Simulation summary

Q: What does ωB97M-V/C-PCM//B3LYP-D4 give for the aqueous oxidation of the Si-Si bond of SiF3-SiH2CH3 (a cluster model of carbon-doped silicon) by HO2⁻ (microsolvated by 3 additional H2O, c(etchant) = 1 mol/L, oxidation in multiple steps) (remark: this method missed its lab check; no saddle was found, so a constrained structure stands in for it)?
A: The relative Gibbs energy of TS1 (Si-O formation, 25 °C, separated reactants taken as zero) is 24.7 kJ/mol.

Task: estimate the r2SCAN-D4/SMD//B3LYP-D4 result for the SiF3-N(SiH3)2 + HF reaction in water (Si–N bond breaking, silicon nitride cluster model) (6 additional explicit H₂O, etchant at 1 mol L⁻¹, associative reaction path) (remark: this method missed its lab check; no saddle was found, so a constrained structure stands in for it).
Answer: Gibbs energy of activation for TS1 measured from the separated reactants (Si-F formation and H transfer, 25 °C) 26.1 kJ/mol

Task: estimate the LC-ωPBE-D3(BJ)/SMD//B3LYP-D4 result for the wet-chemical oxidation of the Si-C bond of the low-k organosilicate model cluster Si(OSiH3)2(OH)-CH3 by H2O2 with F⁻ in water (3 extra waters included explicitly, relative to the preassociated etchant at 1 M, multistep oxidation path) (remark: this method missed its lab check; in ωB97M-V/SMD it lies below a neighboring minimum, so is no barrier from that side).
Answer: Gibbs energy of activation for TS1 measured from the separated reactants (Si-O formation and H transfer, 25 °C) 74.8 kJ/mol

Q: What does ωB97M-V/SMD//B3LYP-D4 give for the HF2⁻-induced splitting of the Si–Si linkage in Si(SiH3)2F-SiH3 (a molecular model of silicon) in water with NH4⁺ present (3 additional explicit water molecules, 1 M preassociated etchant, associative pathway) (remark: this method missed its lab check; no saddle was found, so a constrained structure stands in for it)?
A: The Gibbs energy of activation for TS1 measured from the separated reactants (Si-F formation and H transfer, 25 °C) is 50.4 kJ/mol.

Q: What does ωB97M-V/C-PCM//B3LYP-D4 give for SiF3-SiH3 + H2O2 + F⁻ in water, oxidation at the Si-Si bond (cluster model of silicon) (3 extra waters included explicitly, relative to the preassociated etchant at 1 M, multistep oxidation path) (remark: this method missed its lab check; no saddle was found, so a constrained structure stands in for it)?
A: The relative Gibbs energy of TS1 (Si-F formation, 25 °C, separated reactants taken as zero) is 34.4 kJ/mol.